Simulation summary

We ran PET-OMat-S (machine-learned potential) on the Ti_Nb defect (site 3 of 3) in CaNb3O8 in P1 (1 out of 9) and found that its ΔE_sub is -1.97 eV. When the Cu_Au defect in Ti4AuC2As in P-6m2 (1 out of 4) is calculated with DFT-HSE06 (remark: doubtful: it includes the strain energy of another functional's geometry), the ΔE_sub is 0.90 eV.